Calculated properties

cubic Ba$_{4}$O$_{3}$ (#215) was studied in HSE06 + SOC, where its intrinsic carrier concentration n$_{i}$ at T = 300 K equals 8e+15 cm^-3, its intrinsic carrier concentration n$_{i}$ at T = 600 K equals 1.9e+18 cm^-3 and its intrinsic carrier concentration n$_{i}$ at T = 900 K equals 1.6e+19 cm^-3. Within r2SCAN + SOC, monoclinic Cu$_{2}$GeS$_{3}$ (remark: The undoped crystal's own electrons and holes change the coefficient by 10 μV/K or more up to 10¹⁹ per cm³ at 600 K and up to 10¹⁹ at 900 K, and the second set's often at heavier doping and lower temperature too. Those values, of which some even have their sign reversed, hang on the gap, and on giving electrons and holes the same relaxation time. r2SCAN usually makes a gap too narrow. HSE06 gives these bands a gap of 1.20 eV) is found to have an intrinsic carrier concentration n$_{i}$ at T = 300 K of 2.1e+15 cm^-3, an intrinsic carrier concentration n$_{i}$ at T = 600 K of 5.3e+17 cm^-3 and an intrinsic carrier concentration n$_{i}$ at T = 900 K of 6e+18 cm^-3.